Calculated properties

formula & space group & case & theory & remark & result & experimental value \\
\hline
CuInSn$_{2}$P$_{4}$ & I$\bar{4}$ & neutral vacancy on the indium sublattice (V$_\text{In}$), 32 atoms per supercell, pure elements as reference & PET-OMat-S+D3(BJ) (machine-learned potential) & - & formation enthalpy 2.91 eV & - \\
Pb$_{6}$SnSe$_{7}$ & I4/mmm & neutral vacancy on the selenium sublattice (V$_\text{Se}$) (site 2 of 4), 28 atoms per supercell, pure elements as reference & r2SCAN & doubtful: it includes the strain energy of another functional's geometry & formation enthalpy 2.22 eV & - \\
(110)-oriented zinc-blende GaN surface & F$\bar{4}$3m & film thickness 11.1 Å & PBE & - & conduction band minimum below the vacuum level 4.08 eV & GaN (P63mc): electron affinity = 4.1 eV \\
Fe$_{3}$Co$_{3}$O$_{8}$ & R$\bar{3}$m & substitutional vanadium impurity at the iron site (6-fold site), 1 out of 6 & PBE & - & average DOS within approximately ±0.4 eV of the Fermi level 0.726 states/eV per atom; degree of spin polarisation around E$_{F}$ -46.56 %; net spin magnetisation per cell 17.51 Bohr magnetons; maximum site-projected spin moment 3.526 Bohr magnetons & - \\
(11$\bar{2}$0)-oriented Tl$_{3}$AsSe$_{3}$ surface & R3m & film thickness 4.9 Å & PBEsol & - & E$_{vac}$ − E$_{VBM}$ 4.58 eV & - \\
Ga$_{5}$P$_{2}$As$_{2}$Sb & Imm2 & - & HSE06+D3(BJ)-ATM & - & calculated band-gap energy 1.29 eV & - \\
HfSn$_{3}$S$_{4}$Se$_{2}$Te$_{2}$ & - & two-dimensional (2D) nanosheet & PBE & - & average distance from each atom to its closest neighbor 2.640 Å; z$_{max}$ − z$_{min}$ of the atomic positions 3.352 Å; lattice parameter a 7.549 Å; b-axis length 13.50 Å; mean Sn–neighbor distance (6 nearest neighbors) 2.749 Å; mean Hf–neighbor distance (6 nearest neighbors) 2.709 Å & - \\
TiPt$_{3}$Si$_{4}$ & Pm & substitutional germanium impurity at the silicon site (Ge$_\text{Si}$) (site 2 of 4), 1 out of 16 & r2SCAN & - & lattice parameter a 5.543 Å; b-axis length 3.579 Å; cell length c 6.202 Å; average nearest-neighbor distance at the 8-coordinate dopant site 2.665 Å; relative variation of the volume per atom 0.640 % & - \\
(110)-oriented zinc-blende AlAs surface & - & film thickness 4.0 Å & vdW-DF & - & surface energy per unit area 0.64 J/m² & - \\
BaI$_{2}$ & Pnma & - & LDA & - & highest zone-center phonon frequency of the computed cell 119.6 1/cm & - \\
(010)-oriented BiSbSeTe$_{2}$ surface & Cm & film thickness 8.5 Å & PBE & - & calculated band-gap energy 0.42 eV & - \\
zinc-blende InSb & - & neutral vacancy on the antimony sublattice (V$_\text{Sb}$), In-rich environment, 32 atoms per supercell & PET-MAD-S 1.6 (machine-learned potential) & - & formation enthalpy 2.28 eV & - \\